{"compound": "Zr(HPO4)F2", "space_group": "No. 3", "method": "r2SCAN+rVV10", "bulk modulus [GPa]": 46}
{"compound": "Fe2GeO5", "space_group": "No. 26", "method": "HSE06", "energy of the lowest non-ferromagnetic order relative to the ferromagnetic state [meV per magnetic atom]": -271}
{"compound": "barium silver selenide (BaAg2Se2)", "space_group": "No. 141", "method": "HSE06", "calculated E_gap [eV]": 2.81}
{"compound": "Hf2GeO2", "space_group": "No. 139", "method": "r2SCAN", "crystallographic density Dx [g cm⁻³]": 10.73, "signed distance to the hull of all other phases (positive above) [meV/atom]": 194, "atomization energy per atom [eV per atom]": 6.82, "density of states at the Fermi energy [per eV per atom]": 0.29}